DFT results

PBEsol ΔSCF on r²SCAN+rVV10 geometries predicts that a surface Al atom (bonded to 3 N, and to N of the adsorbate; 1.7 Å below the adsorbate-free surface's top heavy atom) beside intact adsorbed HNMe2 on AlN(0001) with a 3:4 ratio of adsorbed F to top-layer Al (coverage 1.00 × 10¹⁴ cm⁻²) (remark: its lab check passed, but had no case like this; the slab has an unscreened polarization field; the slab's own field lowers the top's lines by roughly 0.55 eV against the substrate's; a bond of the surface opens) has a ΔEB(Al 2p3/2) relative to the substrate line of 0.09 eV.